First-principles data

GeSb2Te4 (GST-124) (R3m), isolated sheet, 2 layers thick
functional: r2SCAN
remark: doubtful
electron affinity: 4.11 eV